{"formula": "F at the Σ17 (410)[001] symmetric tilt CSL boundary in fcc Cu", "case": "occupying Cu lattice sites, 3.79 solutes per nm²", "xc": "r²SCAN", "remark": "the solute changed the boundary's structure", "shortest F-Cu distance [Å]": 2.12, "Bader charge of the F solute [e]": -0.77, "expansion normal to the boundary, relative to the clean one [Å]": -0.07}